PBEsol predicts that orthorhombic BaPb₆ in No. 63 has a near-Fermi-level density of states (DOS, window half-width ≈ 0.4 eV) of 0.489 states/eV per atom.
r2SCAN+D3(BJ) gives trigonal Mo₂V₂STe₇ in No. 156 a near-Fermi-level density of states (DOS, window half-width ≈ 0.4 eV) of 0.305 states/eV per atom, a spin polarization P close to the Fermi level of 21.90 % and a maximum spin magnetic moment on a single atom of 1.263 μB.